BiMnSe$_2$Cl (C2/m) by r²SCAN+rVV10 shifted to the HSE06 gap → refractive index (589 nm, 25° from c) 3.01, refractive index at 589 nm for light polarized at 32° to b 3.63, real part of the refractive index at 589 nm with the electric field 38° off the a axis 3.70